Computed values

alpha-quartz silica, substitutional osmium impurity at the silicon site (OsSi), in its lowest form at each charge
functional: HSE06
remark: the supercell may bias an open shell's anisotropy; not checked against measurements
formation energy shift per percent of tensile biaxial (001) strain, q = +1, at E<sub>F</sub> = E<sub>V</sub>: 16 meV/%
strain derivative of the defect formation energy for uniaxial stress along [100] (tensile strain positive), charge state +1, E<sub>F</sub> at the VBM, minimum over defect orientations: -12 meV/%
max. dE_f/dε over orientations (uniaxial stress ∥ [100], tensile ε > 0, q = +1, E<sub>F</sub> = E<sub>VBM</sub>): 19 meV/%

reaction Ir(Me-amd)(CO)2* → Ir(CO)2* + Me-amd* on Al/Ir-terminated IrAl(110), Me-amd: N,N'-dimethylacetamidinate
functional: rev-vdW-DF2
remark: this method missed its lab check
energy barrier for the surface reaction from the adsorbed initial state: 0.19 eV
transition-state energy relative to the gas-phase reactant: -2.85 eV

beta-silicon nitride (space group P6<sub>3</sub>/m), substitutional lithium impurity at the silicon site (LiSi), in the growth that favours it most, with chemical potentials relative to the elements of -1.6 eV for Li and -1.6 eV for Si
functional: r2SCAN with HSE06 band edges
remark: an unsure finite-size correction; not checked against measurements
formation energy (charge -3, Fermi level at VBM): 12.53 eV
formation energy ΔE<sub>f</sub> with the Fermi level at the center of the bandgap: 3.88 eV

gas-phase dissociative ionization e⁻ + MoO2(Me-amd)2 → MoO(Me-amd)2 + O⁺ + 2 e⁻, Me-amd: N,N'-dimethylacetamidinato
functional: B2GP-PLYP-D3(BJ)//ωB97X-D3(BJ)
remark: not checked against measurements
thermodynamic threshold (T = 0 K): 19.05 eV

boron nitride (space group F-43m), carbon on a nitrogen site at a coherent twin boundary (CTB) on (111), a rotation twin, charge -1
functional: r2SCAN
Q<sub>Bader</sub>(C), site nearest the fault plane: -2.63 e
d<sub>min</sub>(C–X) at the site nearest the fault plane, X = any neighboring atom: 1.551 angstrom
Bader charge on C in the bulk-like region far from the fault: -2.64 e
distance between C and its closest neighboring atom, far from the fault: 1.55 angstrom

polar-face SiO<sub>2</sub>/4H-SiC structure with one C atom near the interface replaced by Si, 3.0 Å into the 4H-SiC from interface 2, the C face, (000-1), of 4H-SiC against SiO2, at a site bonded to 4 Si
functional: TASK
remark: one site in one model; includes a wider rearrangement of the stack; the same calculation in HSE06 missed its lab check
effective correlation energy U (negative for negative-U behavior), charge state +1: 0.49 eV

interstitial H in amorphous In-Ga-Zn-O with an In:Ga:Zn atomic ratio of 2:2:1, 168-atom sample no. 1, Fermi level at the conduction band minimum, against ½H2
functional: HSE06
remark: a learned potential made the glass; not checked against measurements
formation energy of the most favorable site in the +1 charge state: -0.95 eV
energy of formation at the most favourable site (charge -1, only the hydride included at -1): 0.86 eV

oxygen vacancy (V_O) in amorphous InGaZnO<sub>4</sub> quenched at 270 K/ps, mean over 5 sites with 2 In + 1 Ga around the O site
functional: HSE06
remark: a learned potential made the glass; not checked against measurements; the RPA puts such levels lower in energy; some of its traps are shallow in r2SCAN, and may ionise in a larger cell
trap depth E<sub>c</sub> − E<sub>t</sub> (+2/0): 0.15 eV
E<sub>c</sub> − E<sub>t</sub>(+2/0), both charges kept at one site: 0.31 eV